Calculated properties

Zn5RhY6 (010) (space group Cmmm), t_film = 22.2 Å by r2SCAN → work function 3.57 eV
IrCo4Ag3 (space group P3m1), (11-20) surface, 5.3 Å film by r2SCAN+rVV10 → work function 4.51 eV
Co5Te6 (space group R-3), (10-11) surface, 16.2 Å film by HSE06 → work function 4.75 eV
In6MgCa2, (10-10) film, thickness: approx. 11 Å, indexing: ordered cell, substitution: Ga for outermost In by LDA → work function 3.62 eV
HfN, (11-20) film, thickness ≈ 8 Å, Ti substituted for the outermost Hf by HSE06 → work function 3.32 eV
Ga2NiSc (010) (space group Cmcm), t_film = 14.2 Å by PBEsol → work function 3.53 eV
GaBa (100) (space group I4/mmm), t_film = 3.7 Å by rVV10+SOC → work function 3.51 eV
Y2La3 (0001) (space group R-3m), t_film = 14.6 Å by LDA → work function 3.26 eV
HfCuP2 (101) (space group P4/nmm), t_film = 9.9 Å by PBEsol → work function 5.05 eV
B2 RuV (110) (space group Pm-3m), t_film = 16.8 Å by HSE06 → work function 4.62 eV
GaCoZr4 (101) (space group P4/mcc), t_film = 6.2 Å by r2SCAN → work function 3.66 eV
Pd5Fe4 (100) (space group I4/mmm), t_film = 8.0 Å by optB88-vdW → work function 4.58 eV
AlB2, (11-20) film, about 8 Å thick, with Cd for the outermost Al by HSE06 → work function 4.31 eV
Al3V5 (100) (space group I-4m2), t_film = 3.7 Å by PBEsol → work function 4.20 eV
Ta3W2Mo2 (space group P-1), (010) surface, 11.9 Å film by r2SCAN (remark: doubtful: a label or description may not fit the structure that was computed) → work function 4.40 eV
RuCrNbTa (110) (space group P4mm), t_film = 8.7 Å by MS-PBEl (remark: doubtful: the cells may be in different spin or electronic states, so their differences needn't come from the stated change) → work function 4.47 eV
NiLaGe2 (001) (space group Pnma), t_film = 10.5 Å by PBEsol → work function 3.80 eV
Cu2AgPt (100) (space group I4/mmm), t_film = 4.0 Å by PBEsol → work function 4.79 eV
Ni2AuGa, (100) film, about 9 Å thick (on the ordered crystal's own axes), with Co for the outermost Ni by optB88-vdW → work function 4.36 eV
InTi4SiC2 (11-20) (space group P-6m2), t_film = 7.7 Å by vdW-DF2 → work function 3.87 eV
AlZnAgSc (110) (space group F-43m), t_film = 9.1 Å by LDA → work function 4.42 eV
Ge9C (space group R3m), (11-20) surface, 5.8 Å film by PBEsol → work function 4.42 eV
AlNiTi2 (100) (space group I4/mmm), t_film = 10.3 Å by HSE06 → work function 4.10 eV
RuNb3Ta2 (010) (space group Cmmm), t_film = 20.4 Å by BEEF-vdW → work function 4.58 eV
Sn2NiLa6 (111) (space group Fm-3m), t_film = 11.7 Å by r2SCAN+rVV10 → work function 2.82 eV
Cu8AuNi2, (001) film, film thickness ~11 Å, plane indexed on the ordered lattice by OFR2 → work function 4.42 eV
Cu3Ag (001) (space group P4/nmm), t_film = 13.7 Å by PBEsol → work function 4.46 eV
BaZnGe3 (space group I4mm), (100) surface, 4.7 Å film by BLYP → work function 3.04 eV
Ti6C2N (100) (space group P42/mnm), t_film = 7.4 Å by LDA → work function 2.78 eV
Sc3AuAl2 (space group P4/mmm), (110) surface, 4.8 Å film by AM05 → work function 2.88 eV
PdWNb6 (100) (space group I4/mmm), t_film = 6.9 Å by r2SCAN → work function 4.36 eV
Ti5Ge (space group Cmmm), (010) surface, 12.7 Å film by LDA+SOC → work function 4.77 eV